According to DFT (LDA), B2 RuAl [Pm-3m] has a density of states within about 0.2 eV of the Fermi level of 0.758 states/eV per atom and a mean Fermi velocity of 5.799 10⁵ m/s.